Simulation summary

## C15 ScNi$_{2}$
PET-OMat-S (machine-learned potential) results
longitudinal wave speed c$_{L}$ in a polycrystal: 5.905 km s⁻¹
transverse acoustic velocity v$_{T}$ in polycrystalline form: 3.139 km s⁻¹
elastic Debye temperature θ$_{D}$: 437.0 K